a parallel bilayer of CdI2-type ZnCl2 on GaS in AbbA CaB stacking, sites lettered from the bottom, anions in capitals, strained to a common lattice
functional: HSE06-D3(BJ) on r2SCAN+rVV10 geometries
remark: not checked against measurements; sensitive to the layer spacing, which this method didn't relax
energy relative to AbbA BcA stacking: 0.03 meV per unit cell